Calculations on CaIrCu (Imma) with r²SCAN yield a net magnetization of 0.10 μB per atom.
With r²SCAN, we obtain for the (0001) surface plane of Si3 Ti4 V1 (P-31m, trigonal) a γ_surf of 2.13 J/m2.
Calculations on Bi substituting for Ti (Bi_Ti) in O5 Sc2 Ti1 (Cmc21, orthorhombic) with the study of a defect (r2SCAN, against HSE06's band edges) yield a formation energy of the defect with the Fermi level at mid-gap, under growth conditions that favour it of 1.91 eV.
With HSEsol, we obtain for Cu7 Hg1 In8 Te16 (I-4, tetragonal) a calculated density of 6.17 g/cm^3 and an energy relative to competing phases of 34 meV per atom.